Calculated properties

PBEsol gives tetragonal WS3 (P4/mbm) an energy per atom referenced to the P6/mmm structure of -79.42 meV/atom.